Computed values

Ir2Pt [Cmcm] / vdW-DF / density of states within about 0.2 eV of the Fermi level 1.203 states/eV per atom
Hf4ZrFe5 [No. 123] / r²SCAN (remark: doubtful: it includes the strain energy of another functional's geometry) / formation energy -0.13 eV per atom
ScRu2P2 [No. 139], neutral missing Sc atom (v_Sc), 25 atoms per supercell / PBEsol+DMFT / largest lasting moment of a d shell in the paramagnet 0.060 μB / largest instantaneous moment of a d shell 1.437 μB
MgCr3VS8 [R3m] / HSE / calculated widest gap near the Fermi level 0.859 eV / calculated gap between filled and empty levels 0.859 eV / largest spin moment on one atom 3.023 μB
LiMnF4 [P21/c], (110) surface, 8.5 Å film / r²SCAN+rVV10 / electron affinity 5.41 eV
Cd3HgZnS5(11-20) slab [No. 160], 4.1-Å-thick slab / HSE / calculated band gap 2.90 eV
Hf2MnPd9 [No. 123], neutral Mn-on-Hf antisite defect (Mn_Hf), relative to the pure elements, supercell of 24 atoms / MS-B86bl (remark: doubtful: it includes the strain energy of another functional's geometry) / formation energy 2.67 eV
In5N2As2Sb(010) slab [No. 8], 4.0-Å-thick slab / r²SCAN / ionization potential 5.42 eV
InGa5TeSe5 [Cm] / PET-OMat-S+D3(BJ) (machine-learned potential) (remark: without LO-TO splitting) / highest zone-center phonon frequency 288 cm⁻¹
Ba4Sn3O10 [No. 139], substitutional Bi on the Sn site (Bi_Sn) (site 1 of 2), 1 in every 6 substituted / DFT-LDA (remark: doubtful) / calculated widest gap near the Fermi level 0.579 eV
InPb2I5 [No. 69], substitutional Zn on the In site (Zn_In), 1 in every 4 substituted / r²SCAN (remark: doubtful) / calculated widest gap near the Fermi level 0.844 eV
Rb2PdCl3I(110) slab [No. 38], 6.2-Å-thick slab / r²SCAN+rVV10 / calculated smallest direct gap 1.563 eV
Zr3Ti3NbN7 [No. 160] / GGA-PBEsol / density of states within about 0.4 eV of the Fermi level 0.390 states/eV per atom
CsTaAsPO8 [Cm] / r²SCAN (remark: doubtful: two programs disagree under PBEsol) / hole mass (harmonic mean over directions) 4.332 m_e
orthorhombic NiSe2(100) slab, 12.1-Å-thick slab / GGA-PBEsol / density of states within about 0.2 eV of the Fermi level 0.671 states/eV per atom
BaBePH [No. 156] / HSE / calculated widest gap near the Fermi level 2.096 eV / calculated gap between filled and empty levels 2.096 eV
NaRuBi2O6(001) slab [No. 14], 8.0-Å-thick slab / r²SCAN (remark: not the ground state) / electron affinity 3.86 eV
HfZr3NbN5 [No. 107] / optPBE-vdW (remark: doubtful: it includes the strain energy of another functional's geometry) / formation energy -1.73 eV per atom
KSnF3 [No. 148], substitutional O on the F site (O_F), doped with 16.7% oxygen / HSE (remark: doubtful) / largest spin moment on one atom 0.170 μB
Pd3Cu2Sb [No. 10] / PBEsol+DMFT / largest lasting moment of a d shell in the paramagnet 0.016 μB / largest instantaneous moment of a d shell 0.665 μB / mass enhancement of the quasiparticles 1.016
PdAu3Al [No. 12], neutral Au self-interstitial (Au_i), relative to the pure elements, supercell of 30 atoms / GGA-PBEsol / formation energy 2.64 eV
LiCu2AgO4 [Pmm2] / SevenNet-l3i5 (machine-learned potential) / highest zone-centre vibration of the computed cell 547.8 cm⁻¹
CdSnSb2, (110) film, about 14 Å thick, with Bi for the outermost Sb / GGA-PBEsol / mean distance to the nearest neighbour 2.801 Å / height between the outermost atoms 12.68 Å / distance from a replaced site to the nearest atom of the rest of the film 2.812 Å
BaPdIn [C2/m], (001) surface, 5.7 Å film / r²SCAN (remark: doubtful) / density of states within about 0.2 eV of the Fermi level 0.669 states/eV per atom
A15 Cr3Ir / TM / density of states within about 0.4 eV of the Fermi level 1.380 states/eV per atom
Re3As7 [No. 229] / HSE / density of states within about 0.4 eV of the Fermi level 0.377 states/eV per atom
LiTlHgTe2 [C2/m], (110) surface, 8.6 Å film / N12 / calculated smallest direct gap 1.389 eV
Hf3Ta2NbC6 [No. 25], substitutional N on the C site (N_C) (site 2 of 6), doped with 16.7% nitrogen / GGA-PBEsol / density of states within about 0.4 eV of the Fermi level 0.287 states/eV per atom
Sc3RhPd2Ga3 [P-62m], neutral H interstitial, 27-atom cell, from the pure elements / GGA-PBEsol / formation energy -0.08 eV
In6TeS3Se2 [Cm] / rev-vdW-DF2 / calculated band gap 0.32 eV
LaPtI [No. 164] / rVV10 / lowest optical phonon at the zone centre (negative if imaginary) 44.49 cm⁻¹
La4N2O3 [C2/m] / GGA-PBEsol / transverse speed of sound in a polycrystal 2.450 km/s / elastic Debye temperature 307.3 K